DFT results

r2SCAN+rVV10 gives Co_2 on the (101) surface of α-cristobalite SiO2 bearing 4.9 Cl atoms per nm² (lowest form found, unreacted with the surface) (remark: this method missed its lab check; rests on an intact structure that is metastable against reacting with the surface; the flat form may be barely stable, or a saddle; the reference is hcp Co, though this method puts fcc lower) an energy per metal atom referenced to the bulk phase of the metal of 3.47 eV. DFT-PBEsol predicts that Re_2 on H-terminated Si(100)-(2×1), one H per dimer atom (lowest form found, including any reaction with the surface) (remark: the same calculation in r2SCAN+rVV10 missed its lab check; it reacts with the surface, and a lower structure may well be missing) has an energy per metal atom referenced to the bulk phase of the metal of 2.34 eV and a mean adsorption energy per atom relative to free atoms (positive = exothermic) of 6.45 eV. r2SCAN+rVV10 gives Rh_4/m-ZrO2(-111) (clean surface) (lowest form found, unreacted with the surface) (remark: this method missed its lab check) an energy per metal atom referenced to the bulk phase of the metal of 2.07 eV, a mean adsorption energy per atom relative to free atoms (positive = exothermic) of 3.72 eV and a binding energy relative to separate adsorbed clusters of 2 and 2 atoms (positive if bound) of 1.42 eV. DFT-PBEsol gives Au_2 on F-terminated TiN(111), F filling every site of the next N layer (lowest form found, unreacted with the surface) (remark: the same calculation in r2SCAN+rVV10 missed its lab check; a cluster changed between flat and heaped in this method; an idealized termination) an energy per metal atom referenced to the bulk phase of the metal of 2.30 eV and a mean adsorption energy per atom relative to free atoms (positive = exothermic) of 1.43 eV.